Simulation summary

crystal  symmetry  theory  remark  hole conductivity effective mass (directional harmonic mean) [m0]
tetragonal Pb2ZnMoO6  #87  r2SCAN  doubtful  0.600